DFT results

DFT-r2SCAN gives trigonal Al2In4N3As3 (space group P3m1) (at 6 GPa) an a of 3.700 Å, a c-axis length of 18.72 Å, a density of 5.834 g/cm³, a ⟨dNN⟩ of 2.183 Å, a shortest center-to-vertex distance in the N coordination polyhedron of 1.830 Å and a longest N–neighbour distance in the first coordination sphere of 2.214 Å.

DFT-r2SCAN predicts that trigonal Cu2CdSrAs2 (space group P-3m1) has a near-Fermi-level density of states (DOS, window half-width ≈ 0.2 eV) of 0.103 states/eV per atom.

PET-OMat-S (machine-learned potential) predicts that orthorhombic Pb4SSe3 (space group Cmmm) has an E_form of -0.56 eV per atom.

rev-vdW-DF2 predicts that rhombohedral PdNa2Cl6 (space group R-3) has an E_form of -1.19 eV per atom.

DFT-r2SCAN predicts that RbTlIn2Cl4 (space group P2/m) (remark: doubtful) has a harmonic average of the effective mass of holes over crystal directions of 0.451 mₑ.

DFT-r2SCAN gives monoclinic InRbI4O12 (space group C2) (+0.5% biaxial strain in the (001) plane) a longest O–neighbour distance in the first coordination sphere of 2.135 Å and an out-of-plane strain normal to (001) of -0.312 %.

BEEF-vdW predicts that cubic CoLaBa2O6 (space group Fm-3m) has a near-Fermi-level density of states (DOS, window half-width ≈ 0.2 eV) of 0.603 states/eV per atom, a spin polarization near EF of -98.97 % and a largest atomic spin magnetic moment of 1.332 μ_B.

MN12-L gives tetragonal RuNb8 (space group I4/mmm) a near-Fermi-level density of states (DOS, window half-width ≈ 0.2 eV) of 0.952 states/eV per atom.

DFT-PBEsol predicts that orthorhombic CoFeNi8 (space group Cmmm) has a spin polarization near EF of -73.79 % and a largest atomic spin magnetic moment of 2.658 μ_B.

DFT-PBEsol gives tetragonal Al3Ni2Co2Hf (space group P-4m2) a volume of 12.5 Å³/atom.

DFT (LDA) gives ZrTe2O6 (space group P-3m1) (remark: doubtful: it includes the strain energy of another functional's geometry) an E_form of -2.07 eV per atom.

PET-OMAD-S (machine-learned potential) predicts that monoclinic TiTaSi3C5 (space group Cm) has a volume of 11.6 Å³/atom.

vdW-DF3-opt2 gives orthorhombic AlAg7 (space group Pmmm) a near-Fermi-level density of states (DOS, window half-width ≈ 0.2 eV) of 0.269 states/eV per atom.

r2SCAN+rVV10 gives monoclinic C5FeSe5 (space group C2/c) (+2% biaxial strain in the (100) plane, other dimensions held) a ⟨dNN⟩ of 1.692 Å, a shortest center-to-vertex distance in the C coordination polyhedron of 1.681 Å and a longest C–neighbour distance in the first coordination sphere of 1.787 Å.

PBEsol+DMFT predicts that trigonal Ni5Co3Ge4 (space group P3m1) has a maximum dynamically screened moment of a d shell in the paramagnetic state of 0.347 μ_B, a maximum equal-time d-shell moment of 1.456 μ_B and a mass enhancement factor of 1.502.

BEEF-vdW predicts that hexagonal MgNb4C2As (space group P-6m2) has a volume of 15.3 Å³/atom.